Calculated properties

tetragonal F3Li3NiO [P4/mmm] / r2SCAN+U / max. atomic moment: 1.67 Bohr magnetons / magnetization: 0.00 T / ferromagnetic stabilization energy relative to the lowest competing magnetic order: -88 meV per magnetic atom
orthorhombic AsGdO2Th [Cmce] / r²SCAN / max. atomic moment: 6.86 Bohr magnetons / magnetization: 0.00 T / ferromagnetic stabilization energy relative to the lowest competing magnetic order: -2.9 meV per magnetic atom
AgNiCl3 [R3c] / r²SCAN / max. atomic moment: 1.55 Bohr magnetons / magnetization: 0.00 T / ferromagnetic stabilization energy relative to the lowest competing magnetic order: -109 meV per magnetic atom
NiAs-type PV / r²SCAN / max. atomic moment: 1.14 Bohr magnetons / magnetization: 0.00 T / modulus of the electron spin polarization P(EF): 0.0 % / ferromagnetic stabilization energy relative to the lowest competing magnetic order: -61 meV per magnetic atom
CrNbO2 [P-6m2] / r²SCAN / max. atomic moment: 2.91 Bohr magnetons / magnetization: 0.00 T / modulus of the electron spin polarization P(EF): 0.0 % / ferromagnetic stabilization energy relative to the lowest competing magnetic order: -388 meV per magnetic atom
monoclinic CrNiRh [C2/c] / r²SCAN / max. atomic moment: 2.54 Bohr magnetons / magnetization: 0.00 T / modulus of the electron spin polarization P(EF): 0.0 % / ferromagnetic stabilization energy relative to the lowest competing magnetic order: -229 meV per magnetic atom
monoclinic NaNi2O6Sb [C2/m] / r2SCAN+U / max. atomic moment: 1.00 Bohr magnetons / magnetization: 0.00 T / ferromagnetic stabilization energy relative to the lowest competing magnetic order: -3 meV per magnetic atom
cubic CuF3K / r²SCAN / max. atomic moment: 0.77 Bohr magnetons / magnetization: 0.18 T / modulus of the electron spin polarization P(EF): 100 % / ferromagnetic stabilization energy relative to the lowest competing magnetic order: 27.8 meV per magnetic atom; vs measured: CuF3K (tetragonal polytype, I4/mcm): ordered moment = 0.54 μB (for Cu)
tetragonal Br2Co [I-42d] / r2SCAN+U+rVV10 / max. atomic moment: 2.59 Bohr magnetons / magnetization: 0.00 T / ferromagnetic stabilization energy relative to the lowest competing magnetic order: -26 meV per magnetic atom; vs measured: Br2Co (P-3m1): ordered moment = 2.86 μB (for Co, 4.2 K)
trigonal F2Ni2O [P-3m1] / r2SCAN+rVV10 / max. atomic moment: 1.64 Bohr magnetons / magnetization: 0.00 T / ferromagnetic stabilization energy relative to the lowest competing magnetic order: -88 meV per magnetic atom
α-Fe2O3 [R-3c] / PBE+U / max. atomic moment: 3.78 Bohr magnetons / magnetization: 0.00 T / ferromagnetic stabilization energy relative to the lowest competing magnetic order: -313 meV per magnetic atom; vs measured: ordered moment = 4.9 μB (α, for Fe, 4.2 K), saturation magnetisation = 0.00314 T (hematite (α), approximate, weak ferromagnetism)
orthorhombic FeH2MnO4 [Fdd2] / r²SCAN / max. atomic moment: 3.78 Bohr magnetons / magnetization: 0.00 T / ferromagnetic stabilization energy relative to the lowest competing magnetic order: -152.7 meV per magnetic atom